{"compound": "bare Cu(111) surface", "system": "RuO4 adsorbed on a full inhibitor layer of 1-octanethiol (bound by OctSH → C8H17S* + ½ H2; 6.1 per nm²), lateral cell area: 1.48 nm²", "method": "r2SCAN+rVV10", "minimum interatomic distance between O of the adsorbed molecule and H of the inhibitor layer [Å]": 2.50, "precursor Ru height relative to the top of the undisturbed layer (highest heavy atom) [Å]": 3.0, "Bader net charge of the adsorbate [e]": -0.34}
{"compound": "bare Ru(0001) surface", "system": "RuO4 adsorbed on a full inhibitor layer of octylphosphonic acid (bound by OctPO3H2 → PC8H18O3* + ½ H2; 5.7 per nm²), less one molecule per cell,, lateral cell area: 1.57 nm²", "method": "r2SCAN+rVV10", "remark": "the adsorbed precursor is ionized, so this holds only at about one per cell; the reference layer relaxed to a lower form", "minimum interatomic distance between O of the adsorbed molecule and H of the inhibitor layer [Å]": 2.30, "precursor Ru height relative to the top of the undisturbed layer (highest heavy atom) [Å]": -2.1, "Bader net charge of the adsorbate [e]": -0.54}